Simulation summary

When interstitial H in h-BN (space group P63/mmc) is calculated with DD-RSH-CAM, the nearest-neighbor H-N distance (charge state +1) is 1.03 angstrom and the nearest-neighbor H-B distance (charge state -1) is 1.20 angstrom.

We ran DD-RSH-CAM on a H<sub>i</sub> center in ordered In<sub>0.125</sub>Al<sub>0.875</sub>N (space group Cm) (an ordered alloy) and found that its nearest-neighbor H-N distance (charge state +1) is 1.01 angstrom and its nearest-neighbor H-Al distance (charge state -1) is 1.77 angstrom.